Calculated properties

Ge2S2SeTe in P3m1 by rVV10 (remark: without LO-TO splitting) -> highest-frequency Γ mode without LO–TO splitting 336 cm⁻¹
Al3P2As in Cm by GGA-PBEsol (remark: without LO-TO splitting) -> highest-frequency Γ mode without LO–TO splitting 434 cm⁻¹
BaSe$_{3}$Si in C2/m by MACE-MPA-0 (machine-learned potential) (remark: without LO-TO splitting) -> highest-frequency Γ mode without LO–TO splitting 442 cm⁻¹
Cd$_{4}$HgSTe$_{4}$ in R3m by GGA-PBEsol (remark: without LO-TO splitting) -> highest-frequency Γ mode without LO–TO splitting 263 cm⁻¹
Cd$_{2}$Se$_{3}$Te$_{2}$Zn$_{3}$ in R3m, biaxial ε$_{∥}$ = +0.5%, (11-20) plane by Stillinger-Weber (force field) (remark: without LO-TO splitting) -> highest-frequency Γ mode without LO–TO splitting 311 cm⁻¹
Eu3Mg2Cu2P4 in P-3m1, on the lattice of Ba3Mg2Cu2P4 by GGA-PBEsol (remark: without LO-TO splitting) -> highest-frequency Γ mode without LO–TO splitting 303 cm⁻¹
I$_{4}$InK$_{3}$ in I4/mmm, +1% [100] uniaxial strain by GGA-PBEsol (remark: without LO-TO splitting) -> highest-frequency Γ mode without LO–TO splitting 112 cm⁻¹
CSi$_{7}$Sn$_{2}$ in R3m, biaxial ε$_{∥}$ = +1.5%, (0001) plane by MACE-MPA-0 (machine-learned potential) (remark: without LO-TO splitting) -> highest-frequency Γ mode without LO–TO splitting 550 cm⁻¹
AlBP$_{2}$ in R3m, +1.2% shear, axes [1-100] and [0001] by GGA-PBEsol (remark: without LO-TO splitting) -> highest-frequency Γ mode without LO–TO splitting 707 cm⁻¹
CaTlO6Br in P312, on the lattice of CaTlO6I by r²SCAN+D3(BJ)-ATM (remark: without LO-TO splitting) -> highest-frequency Γ mode without LO–TO splitting 617 cm⁻¹
elemental silicon (Si) in C2/m, -1% [100] uniaxial strain by r²SCAN (remark: without LO-TO splitting) -> highest-frequency Γ mode without LO–TO splitting 545 cm⁻¹; vs lab value: unstrained Si (diamond, Fd-3m): highest zone-centre phonon 521 cm⁻¹ (Raman scattering)
AlN$_{3}$ScY in P3m1 by PET-OMAD-S (machine-learned potential) (remark: without LO-TO splitting) -> highest-frequency Γ mode without LO–TO splitting 675 cm⁻¹
InZn$_{2}$Zr in P4/mmm by GGA-PBEsol (remark: without LO-TO splitting) -> highest-frequency Γ mode without LO–TO splitting 220 cm⁻¹
LaMg$_{2}$Zn$_{2}$ in I4/mmm by HISS+SOC (remark: without LO-TO splitting) -> highest-frequency Γ mode without LO–TO splitting 258 cm⁻¹
HfNi$_{4}$Si$_{4}$Ta in Cmmm, at p = 5 GPa by HSE (remark: without LO-TO splitting) -> highest-frequency Γ mode without LO–TO splitting 558 cm⁻¹
HfPt$_{2}$Se$_{8}$Sn in P2/m, +1.2% [100] uniaxial strain by rVV10 (remark: without LO-TO splitting) -> highest-frequency Γ mode without LO–TO splitting 217 cm⁻¹
MgLaAg2Cu2 in P-3m1 by GGA-PBEsol (remark: without LO-TO splitting) -> highest-frequency Γ mode without LO–TO splitting 228 cm⁻¹
dimolybdenum nitride (Mo$_{2}$N) in P-31m by PET-MAD-S 1.6 (machine-learned potential) (remark: without LO-TO splitting) -> highest-frequency Γ mode without LO–TO splitting 621 cm⁻¹
FeHf$_{2}$Mo in Fm-3m by HSEsol (remark: without LO-TO splitting) -> highest-frequency Γ mode without LO–TO splitting 194 cm⁻¹
As$_{2}$Cu$_{2}$K in I4/mmm by GGA-PBEsol (remark: without LO-TO splitting) -> highest-frequency Γ mode without LO–TO splitting 200 cm⁻¹
AsS$_{2}$ in C2/m, lattice fixed to that of SbS$_{2}$ by PBEsol+D3(BJ) (remark: without LO-TO splitting) -> highest-frequency Γ mode without LO–TO splitting 465 cm⁻¹
SnV$_{2}$ in I4/mmm, biaxial ε$_{∥}$ = -1%, (100) plane by PET-OMat-S (machine-learned potential) (remark: without LO-TO splitting) -> highest-frequency Γ mode without LO–TO splitting 277 cm⁻¹
Be$_{2}$GeP$_{4}$Sn in I-4, -1.5% (001) biaxial strain, out-of-plane dimension fixed by r²SCAN (remark: without LO-TO splitting) -> highest-frequency Γ mode without LO–TO splitting 625 cm⁻¹
AgTlSe in Pnma by r²SCAN (remark: without LO-TO splitting) -> highest-frequency Γ mode without LO–TO splitting 155 cm⁻¹
AgKO$_{2}$ in C2/c by r²SCAN (remark: without LO-TO splitting) -> highest-frequency Γ mode without LO–TO splitting 596 cm⁻¹
Li$_{2}$O$_{4}$PtRb$_{2}$ in C2/m by GGA-PBEsol (remark: without LO-TO splitting) -> highest-frequency Γ mode without LO–TO splitting 702 cm⁻¹
KSiO2H in Cmcm by GGA-PBEsol (remark: without LO-TO splitting) -> highest-frequency Γ mode without LO–TO splitting 2102 cm⁻¹
SrMg2Ti2O7 in Imm2 by r²SCAN (remark: without LO-TO splitting) -> highest-frequency Γ mode without LO–TO splitting 781 cm⁻¹
HfCo2Ga in Fm-3m by HSE12 (remark: doubtful; without LO-TO splitting) -> highest-frequency Γ mode without LO–TO splitting 213 cm⁻¹
ScSn in Cmcm by PET-OMat-S (machine-learned potential) (remark: without LO-TO splitting) -> highest-frequency Γ mode without LO–TO splitting 224 cm⁻¹
hafnium dioxide (HfO$_{2}$) in Pmn2$_{1}$ by GGA-PBEsol (remark: without LO-TO splitting) -> highest-frequency Γ mode without LO–TO splitting 693 cm⁻¹; vs lab value: HfO2 (monoclinic, P21/c): highest zone-centre phonon 774 cm⁻¹ (highest Raman-active mode, Raman spectroscopy)
CaLaLuZn in I4/mmm by PET-OMat-S (machine-learned potential) (remark: without LO-TO splitting) -> highest-frequency Γ mode without LO–TO splitting 174 cm⁻¹